Computed values

C10H2F2O2S2 in C2/c by HSE06+D3 → calculated Eg^dir 1.961 eV, direction-averaged hole mass mh (harmonic mean) 4.780 mₑ
MgCd2Te3 in C2 by HSE → calculated Eg^dir 1.596 eV
Cd2ZnWO6 in P21/c, no. 14, applied [001]–[010] shear of +4.5% by HSE → calculated Eg^dir 3.983 eV, total energy per atom referenced to zero strain 4.502 meV per atom, shear component of the stress tensor 2.749 GPa
BaCaAl4O8 in Pm, no. 6, -1.5% isotropic strain within the (100) plane by HSE12 → calculated Eg^dir 6.742 eV, median of the energy distribution of optical transitions 14.58 eV
Rb2SrSn2S4 in C2/m, no. 12, -1% isotropic strain within the (001) plane by WC → calculated Eg^dir 0.958 eV
CuHgAlTe3 in Cm, no. 8 by GGA-PBEsol → calculated Eg^dir 0.192 eV
TiSi3O8 in P2/m, no. 10 by PBE0 → calculated Eg^dir 3.567 eV
C2H6Hg in P21/c, no. 14 by HSE06+D3 → calculated Eg^dir 5.376 eV